Calculations on HoSeF [P4/nmm] (compare: structure) with RPBE against the same structure yield an energy in RPBE above the lower structure in its try's report of 78 meV per atom. Calculations on Be3AlC2 [P63/mmc] with PBEsol yield a net magnetic moment of 0.00 μB/atom. With r²SCAN+rVV10, we obtain for PbCs3Br5 [C2/c] a density of 4.47 g/cm³, an energy above competing phases of 8 meV/atom and a cohesive energy of 3.15 eV/atom. Calculations on CaCl2-type CaBr2 with r²SCAN+rVV10 yield a density of 3.45 g/cm³, an energy above competing phases of 6 meV/atom and a cohesive energy of 4.02 eV/atom. In experiments on CaBr2 (Pnnm), the density is 3.35 g/cm³ (298 K) and the cohesive energy is 3.76 eV per atom (heats of formation). Calculations on Si2O3Cl2 [R-3] with r²SCAN+D4 yield a computed band gap of 6.39 eV. With r²SCAN+rVV10, we obtain for CuI [P3m1] a formation energy of -0.18 eV/atom. Experiment gives CuI (marshite, F-43m) a formation enthalpy of -67.8 kJ/mol (298 K). Calculations on Na3Li2Mn6P6 [Cmm2] with PBE yield a net magnetic moment of 0.00 μB/atom. With r2SCAN, we obtain for Ba2Ga2Rh2F3 [P4/nmm] a net magnetic moment of 0.00 μB/atom. With r2SCAN, we obtain for Ir5RuU2 [P4/mmm] a density of 19.75 g/cm³, an energy above competing phases of 0 meV/atom, a cohesive energy of 7.26 eV/atom and a states at Fermi level of 0.66 per eV per atom. With r²SCAN linear response, Monte Carlo, we obtain for K5Co2Fe3O10 [I-42d] a Néel temperature by linear response of 887 K. With r2SCAN, we obtain for BaNi4S4 [Cmmm] (remark: the magnetic order is undecided) a lead of parallel spins over the best other order of 4 meV per magnetic atom. Calculations on hexagonal FeInO3 [P63/mmc] with r²SCAN+U yield a magnetisation with spins free to turn of 0.00 T and a net moment per magnetic atom with spins free to turn of 0.00 μB. Calculations on LaGeTe [Pnma] with PBE yield a density of 6.33 g/cm³, an energy above competing phases of 107 meV/atom, a cohesive energy of 4.48 eV/atom and a states at Fermi level of 0.32 per eV per atom. With r2SCAN, we obtain for rock-salt NaCl [Fm-3m] a density of 2.20 g/cm³, an energy above competing phases of -504 meV/atom and a cohesive energy of 3.28 eV/atom. As measured, it has a density of 2.17 g/cm³ (halite, 298 K) and a cohesive energy of 153 kcal/mol. With r2SCAN, we obtain for VAsO4 [I4_1md] a density of 5.38 g/cm³, an energy above competing phases of 72 meV/atom, a cohesive energy of 5.04 eV/atom and a states at Fermi level of 0.07 per eV per atom. With r2SCAN, we obtain for CsBaNpZrO6 [P4/nmm] a net magnetic moment of 0.00 μB/atom. Calculations on Ba2CrMoO6 [P63mc] with r2SCAN yield a largest atomic moment of 2.17 μB, a magnetisation of 0.17 T and a lead of parallel spins over the best other order of 15 meV per magnetic atom. Calculations on Cu3VO4 [I-42m] with r2SCAN yield an electronic permittivity by r2SCAN of 10.05. With PBE, we obtain for CoBe2 [Fd-3m] a density of 5.17 g/cm³, an energy above competing phases of 12 meV/atom, a cohesive energy of 4.41 eV/atom and a states at Fermi level of 0.67 per eV per atom. Calculations on GdBaF5 [C2/c] with PBE yield a density of 5.81 g/cm³ and a cohesive energy of 5.63 eV/atom. Calculations on NiKCl3 [Pm-3m] with r²SCAN+U+rVV10 yield a density of 3.07 g/cm³. With r²SCAN+rVV10, we obtain for NbFeCsO4 [I-4] a volume of 20.8 Å³/atom. With PBEsol+DMFT at 600 K with a fixed double counting, we obtain for NiCo [P4/nmm] (double counting: fixed, kelvin: 600) a magnetic ions' share of the states at the poorer edge of the gap by DMFT, taken as 0 if there is no gap or a wide band sets it of 0.0 %. With r2SCAN, we obtain for MnVO7As [P1] a density of 4.07 g/cm³, an energy above competing phases of 34 meV/atom and a cohesive energy of 4.94 eV/atom. Calculations on Mo3Lu2O12 [C2/c] with r2SCAN yield a volume of 12.9 Å³/atom. With r2SCAN, we obtain for SnCaNaK [P-3m1] a net magnetic moment of 0.00 μB/atom. With PBE force theorem, mean field, we obtain for TcLi2I6 [C2/m] (transition: Néel) a mean-field Néel temperature by the force theorem of 78 K. Calculations on TiCl3 [P-1] with r²SCAN+U+rVV10 yield a density of 2.66 g/cm³. In the lab, TiCl3 (hexagonal) shows a density of 2.64 g/cm³ (298 K). Calculations on Fe3Ni6Se4S4 [R3m] with PBE yield a net magnetic moment of 0.24 μB/atom. With r²SCAN+rVV10, we obtain for CrK4P2Br2 [P2/m] a computed least direct gap of 0.41 eV. With r²SCAN+rVV10, we obtain for HgBi2Se4 [C2/m] a computed band gap of 0.91 eV. Calculations on defect chalcopyrite Al2CdS4 [I-4] with HSE06 yield a net magnetic moment of 0.00 μB/atom.